compound	symmetry	system	method	bulk modulus [GPa]
HfTaC2	P4/mmm	1 + 1 superlattice	DFT-r2SCAN	292
Ag$_{3}$Ca	Pm$\bar{3}$m, No. 221	-	DFT-PBEsol	68
WZr$_{3}$N$_{4}$	Pm$\bar{3}$m, No. 221	-	PET-OMat-S (machine-learned potential)	263
NbRh2Al	P4/mmm	-	DFT-PBEsol	232
Al$_{2}$GaN$_{3}$	P3m1, No. 156	biaxially strained by -3% in the (0001) plane	DFT-PBEsol	238
Al$_{2}$Mo	P6/mmm, No. 191	-	DFT-PBEsol	162
VWSi4	P4/mmm	-	DFT-PBEsol	209
L10 PdCu	-	-	DFT-PBEsol	184